First-principles data

compound; space group; case; functional; remark; result
hexagonal Co₂MoRu₃; P6̄m2; -; PBEsol; -; atomic volume 12.8 Å^3/atom
trigonal As₂O₆Ra; P3̄1m; -; TPSS; -; conduction-band effective mass 0.41 m0
TiNbCo2Cu; P42/mnm; -; HISS; -; DOS within ~0.4 eV of EF 0.465 states/eV per atom
monoclinic HfPt₂Se₃Te₃; Cm; -; rev-vdW-DF2; -; ΔEf -0.52 eV atom⁻¹
tetragonal ClNU; P4/nmm; -; v2-sregTM; doubtful; "DOS within ~0.2 eV of EF 0.845 states/eV per atom; spin polarisation in the vicinity of the Fermi level 99.99 %"
Ti4FeAl5; P4/mmm; on the lattice of Mn4FeAl5; PBEsol+SOC; -; calculated electronic band gap 0.00 eV
TaW5; C2/m; -; HSE06; -; "DOS within ~0.2 eV of EF 0.265 states/eV per atom; VRH shear modulus G 147.5 GPa; aggregate Young's modulus Y (VRH) 381.8 GPa; Hill-averaged Poisson ratio 0.294; longitudinal wave speed cL in a polycrystal 5.172 km s⁻¹; polycrystalline transverse sound velocity 2.795 km s⁻¹"
rhombohedral Br₂Sr₂Te; R3̄m; -; MACE-MPA-0+D3(BJ) (machine-learned potential); -; atomic volume 36.4 Å^3/atom
hexagonal AlGaTe₂; P6̄m2; -; PET-OMAD-S+D3(BJ) (machine-learned potential); -; "VRH shear modulus G 17.96 GPa; aggregate Young's modulus Y (VRH) 46.14 GPa; elastic stiffness constant C11 76.81 GPa; elastic stiffness constant C12 24.59 GPa; elastic stiffness constant C13 16.78 GPa; elastic stiffness constant C33 56.61 GPa"
VPtGe; P21/m; -; HSE06; -; lowest zone-center optical phonon frequency (negative if imaginary) 104.3 1/cm
Cd3SiO; Imma; on the lattice of Ca3SiO; HSE06; -; DOS within ~0.2 eV of EF 0.122 states/eV per atom
Hg4Se3S; Cc; -; LDA; -; "strong optical absorption onset E_onset at 10 μm⁻¹ 1.885 eV; optical constant n at 589 nm 4.032; optical constant k at λ = 589 nm 0.646; optical constant n at 193 nm 1.029; optical constant k at λ = 193 nm 1.805"